{"formula": "cubic Cu3Ge", "sg": "Pm-3m", "xc": "r2SCAN+D3(BJ)+SOC", "E_f [eV atom⁻¹]": 0.02}
{"formula": "Hf2TaMoC4", "sg": "I4/mmm", "xc": "PET-OMat-S (machine-learned potential)", "E_f [eV atom⁻¹]": -0.65}
{"formula": "PdAuNiSn2", "sg": "P3m1", "xc": "GGA-PBEsol", "E_f [eV atom⁻¹]": -0.29}
{"formula": "tetragonal B2NP", "sg": "I-42d", "xc": "RPA@r2SCAN", "E_f [eV atom⁻¹]": -0.49}